Computed values

| Crystal | System | Functional | Bader charge of Al (ground state) [e] | Bader charge of Al (with the core hole, counting its charge) [e] |
|---|---|---|---|---|
| α-Al2O3(0001) after hydroxylation, with 5.1 OH/nm² in terminal and 5.1 OH/nm² in bridging positions | surface Al atom (bonded to 4 O; 1.7 Å below the surface's top heavy atom; one of 7 alike) | r2SCAN on r2SCAN+rVV10 geometries | 2.48 | 2.97 |